Computed values

Formula	Space group	System	Theory	Remark	Defect formation energy [eV]
Ge5 Sn1	P3m1	neutral tin on the germanium site (SnGe) (site 5 of 10), supercell of 48 atoms, under tin-rich conditions	TPSS	doubtful: it includes the strain energy of another functional's geometry	0.3